Calculated properties

formula  symmetry  case  theory  remark  result  observed
NiCo2FeB2  Fmm2  -  BLYP  -  DOS near EF (about ±0.2 eV) 0.997 states/eV per atom; spin polarization P close to the Fermi level -48.47 %; max. atomic spin moment ms 2.016 μ_B  -
zinc-blende CdTe  F-43m  (110) surface, 9.2 Å film  DFT (PBEsol)  -  calculated band gap 1.44 eV  bulk CdTe (F-43m): band gap 1.56 eV (0 K)
ordered Sn0.5Si0.5C  P63mc  (11-20) surface, 6.7 Å thick film  DFT (PBE)  -  ionization potential (IP) 5.02 eV  -
NaLiH4N2  Fdd2  -  revPBE  -  calculated band gap 2.50 eV  -
PdPtFe2  Pmmm  (110) surface, 6.5 Å thick film  DFT (PBEsol)  -  DOS near EF (about ±0.2 eV) 0.858 states/eV per atom; spin polarization P close to the Fermi level -66.93 %  -
Sn2AuCu5  Amm2  -  DFT (PBE)  -  formation energy per atom 0.01 eV/atom  -
Hf3SSe5  P3m1  neutral selenium-on-sulfur antisite defect, 36 atoms per supercell  HSE06 hybrid DFT  -  calculated largest Eg near the Fermi energy 1.109 eV; calculated energy gap between occupied and unoccupied states 1.109 eV  -
Rb2PtC2  P-3m1  N substituting for C, 1 in 12  r2SCAN meta-GGA  -  calculated energy gap between occupied and unoccupied states 0.000 eV  -
lautite (CuAsS)  -  (100) surface, 5.6 Å thick film  DFT (PBEsol)  -  calculated minimum direct energy gap 0.347 eV  -
MoSnS4  P-6m2  +2.4% biaxial strain in the (0001) plane  HSE06 hybrid DFT  -  calculated energy gap between occupied and unoccupied states 0.175 eV  -
Pt4Pd2Ge3  Amm2  -  DFT-LDA  -  cell volume per atom 14.7 A^3/atom  -
ZrTe2  P-3m1  sheet, 1L nanosheet  DFT-LDA  -  electron work function 5.11 eV  -
Yb4SO3  Pm-3m  -  DFT (PBE)  doubtful  density 9.957 g cm⁻³; mean nearest-neighbor separation 2.525 Å; average distance between O and its 6 nearest neighbours 2.525 Å  -
InGa2PSb2  Imm2  -  DFT (PBEsol)  -  unit-cell edge length a 4.245 Å; lattice parameter b 4.281 Å; lattice parameter c 18.10 Å  -
WO2  -  sheet  HSE06 hybrid DFT  -  electron affinity 5.02 eV  -
ordered CdS0.75Te0.25  Pmm2  -  DFT (PBEsol)  -  effective mass of electrons 0.08 mₑ  -
C49 TiSi2  -  (001) surface, 8.8 Å thick film  DFT (PBE)  -  calculated band gap 0.00 eV  bulk TiSi2 (C49, Cmcm): band gap 0 eV (metallic, no gap)
ordered Mg0.5Zn0.5O  P3m1  neutral vacancy on the zinc sublattice (site 2 of 2), 32 atoms per supercell  WC  doubtful: the moment doesn't fit the electron count, so bands are partly filled on this k-mesh  total spin magnetic moment of the cell 1.828 μ_B; max. atomic spin moment ms 0.362 μ_B  -
Bi2TeSSe  -  sheet  HSE06 hybrid DFT  doubtful  ionization potential (IP) 6.42 eV  -
ReMoW2S8  -  sheet  r2SCAN meta-GGA  -  electron work function 4.32 eV  -
Cu2Mg  Fd-3m  neutral interstitial oxygen atom, 24 atoms per supercell  SCAN  -  DOS near EF (about ±0.4 eV) 0.332 states/eV per atom  -
Sc2YN3  I4/mmm  -  PET-OMAD-S (machine-learned potential)  without LO-TO splitting  highest optical phonon frequency at Γ 602 cm-1  -
NiCoSi4  R-3m  neutral cobalt-on-silicon antisite defect (10-fold site), 24 atoms per supercell  DFT-LDA  -  avg. 1NN radial relaxation around the defect (+ outward, − inward) -0.016 Å; largest displacement of a host atom 0.050 Å  -
CuZnO2  R3m  In substituting for Zn, 25% In  vdW-DF-cx  -  DOS near EF (about ±0.4 eV) 0.520 states/eV per atom  -